Computed values

| Crystal | System | Method | Remark | Ir–O distance in the transition state, breaking bond [Å] | Absolute value of the transition-state imaginary frequency, frozen slab [cm⁻¹] | Q_ads^TS (Bader, net) [e] | E_ZPE(TS) − E_ZPE(IS) [eV] |
|---|---|---|---|---|---|---|---|
| the reaction Ir(CH3C(O)CHC(CH2)O)(acac)2* → Ir(acac)2* + CH3C(O)CHC(CH2)O* on Si-terminated IrSi(011) (axes b < a < c) | acac: acetylacetonate | rev-vdW-DF2 | the barrier may be too low, as DFT didn't follow the whole path; DFT didn't follow the whole path | 2.62 | 74 | -3.06 | -0.03 |
| the reaction IrO2* → IrO* + O* on Ir(111) | - | rev-vdW-DF2 | - | 2.44 | 193 | -0.62 | -0.02 |